First-principles data

A15 Cr3Si(100) on an orthorhombic Sr3GeO(010) substrate was studied in r2SCAN+rVV10 with HSE06 band edges (remark: this method failed a lab check: a barrier's change between two metals on one substrate), where its electron barrier height equals 0.73 eV and its hole barrier height equals -0.07 eV.
I-42d AgAlTe2(101) on I-42d CdSnAs2(101), fit 2 was studied in r2SCAN+rVV10 with HSE06 band edges (remark: this method missed its lab check), where its valence band offset of AgAlTe2 with respect to CdSnAs2 equals -0.67 eV and its conduction band offset of AgAlTe2 with respect to CdSnAs2 equals 1.10 eV.
Within r2SCAN, Mo3Si on CdZnTe2(001) is found to have an interface energy E_int of 1.77 J/m^2.
AlGaSb2(110) contacted by Pt2Ga3 was studied in r2SCAN, where its interface energy E_int equals 0.51 J/m^2.
Within r2SCAN, AlGaN2(0001) contacted by VSi2 is found to have an interface energy E_int of 1.20 J/m^2.
Si0.0625Ge0.9375/Si on Si(110) was studied in HSE06 + SOC, where its conduction band offset of Si with respect to Si0.0625Ge0.9375 equals -0.139 eV, its valence band offset of Si0.0625Ge0.9375 with respect to Si equals 1.005 eV, its calculated band gap Eg of Si0.0625Ge0.9375 equals 0.257 eV and its calculated band gap Eg of Si equals 1.123 eV.
Within r2SCAN, substitutional Al at the SiO2/Si(001) interface, Si site, dimer model (at a coverage of 0.42 × 10¹⁴ atoms cm⁻²) (remark: includes band bending; an idealized interface; this method failed its lab check) is found to have a dopant-induced potential step at the SiO2/Si interface (positive when SiO2 bands rise relative to Si) of 0.31 eV.
Within r2SCAN with HSE06 band edges, CdSe(000-1) contacted by Hf3Ge2 (remark: this method failed its lab check) is found to have an electron barrier height of 0.18 eV and a hole barrier height of 1.24 eV.
Within r2SCAN+rVV10, Ag(001) on LaOCl(001) (matlockite structure) (remark: this method failed a lab check: a work of adhesion's change between two substrates) is found to have a reversible work per unit area to separate the interface into two free surfaces of 0.43 J/m^2, an interfacial work of adhesion (bounded above by 2γ of the metal) of 0.43 J/m^2 and a wetting angle of 132 degrees.
Ni(001) on SnO2(110) (rutile structure) was studied in r2SCAN+rVV10, where its vertical distance across the interface equals 1.50 Å.
CuPd(110) on LiNbO3(11−20) (lithium niobate structure) was studied in r2SCAN+rVV10, where its vertical distance across the interface equals 1.81 Å.
the trigonal SrSb2O6(10-11)/chalcopyrite ZnSnSb2(110) interface was studied in r2SCAN+rVV10 with HSE06 band edges, where its valence band offset of SrSb2O6 with respect to ZnSnSb2 equals -3.68 eV and its conduction band offset of SrSb2O6 with respect to ZnSnSb2 equals 0.81 eV.
Within a dielectric-dependent hybrid + SOC, the interface of LaGaxSc1−xO3 (x = 0.25) with BiScO3, coherently strained to (001)-oriented LaGa0.25Sc0.75O3 (remark: this method failed a lab check: barrier for electrons) is found to have a conduction band offset of BiScO3 with respect to LaGa0.25Sc0.75O3 of -1.954 eV.
Within r2SCAN, the largely disordered AgY/amorphous Al2O3 interface (remark: a learned potential made the glass; this method failed its lab check) is found to have an eWF of 3.240 eV.
Im-3m Nb(100) on R-3m CuAlO2(01-12) was studied in r2SCAN+rVV10, where its shortest interatomic distance across the interface equals 2.06 Å and its dipole potential step across the interface equals 0.22 eV.
Within r2SCAN+rVV10 with HSE06 band edges, monolayer SnO supported on RuAl(110) (remark: the sheet didn't stay whole; this method failed a lab check: a barrier's change between two contacts, against spectra) is found to have an electron barrier height of 1.987 eV and a hole barrier height of 2.002 eV.
3C-SiC(110) contacted by TiNi2Ga was studied in r2SCAN with HSE06 band edges (remark: this method failed its lab check), where its electron barrier height equals 0.37 eV and its hole barrier height equals 1.85 eV.
Within r2SCAN+rVV10 with HSE06 band edges, C2/m TaTe2(20-1) on Pmn21 Cu2MgSiS4(010) (remark: this method failed a lab check: a barrier's change between two metals on one substrate) is found to have an electron barrier height of 2.33 eV and a hole barrier height of 0.78 eV.
I4/mmm MoSi2(001) on I4/mcm Ba3SiO5(001) was studied in r2SCAN+rVV10, where its shortest interatomic distance across the interface equals 1.63 Å and its dipole potential step across the interface equals 3.87 eV.
rhombohedral B(10-11)/orthorhombic GeS(100) was studied in r2SCAN+rVV10, where its work per unit area to separate the interface into two free surfaces equals 2.11 J/m^2, its shortest interatomic distance across the interface equals 1.92 Å and its dipole potential step across the interface equals 1.23 eV.
Im-3m Ta(110) on Pnma Ni2Si(101) was studied in r2SCAN+rVV10, where its work per unit area to separate the interface into two free surfaces equals 4.94 J/m^2, its shortest interatomic distance across the interface equals 2.38 Å and its contact potential difference Φ(Ta) − Φ(Ni2Si) equals -0.06 eV.
AlGaN2(10-10) contacted by Cr3Ge was studied in r2SCAN with HSE06 band edges (remark: this method failed its lab check), where its electron barrier height equals 1.95 eV and its hole barrier height equals 2.23 eV.
Within r2SCAN+rVV10 with HSE06 band edges, the M'-GdTaO4(11-1)/orthorhombic Rb2S5(001) interface (remark: 4f levels left out) is found to have a valence band offset of GdTaO4 with respect to Rb2S5 of -2.19 eV and a conduction band offset of GdTaO4 with respect to Rb2S5 of 0.66 eV.
Within r2SCAN+rVV10, tetragonal NbAs(101)/α-ThSiO4(100) is found to have a shortest interatomic distance across the interface of 2.12 Å and a dipole potential step across the interface of 0.77 eV.